DFT results

| crystal | system | method | remark | result |
|---|---|---|---|---|
| Σ35 (513)[11-2] symmetric tilt grain boundary in fcc Ag | - | LAK + Landauer transport | the same calculation in r2SCAN missed its lab check | specific resistance 0.0918 fΩ m²; mean electron reflection probability 7.56 %; Landauer conductance per area 0.8238 ×10¹⁵ S/m² |
| aqueous cleavage of the Si-O bond of Si(OH)2-O in the ring Si(OH)2O(Si(OH)2O) (a cluster model of strained SiO2) by water (helped by H3PO4) | 3 further explicit waters, etchant at 1 mol/L, associative path | ωB97M-V/SMD//B3LYP-D4 | this method missed its lab check; in ωB97M-V/SMD it lies below a neighboring minimum, so is no barrier from that side | Gibbs energy of the second transition state relative to the separated reactants (H transfer, 25 °C) 22.9 kJ/mol; Gibbs energy of the third transition state relative to the separated reactants (Si-O breaks and H transfer, 25 °C) 15.5 kJ/mol |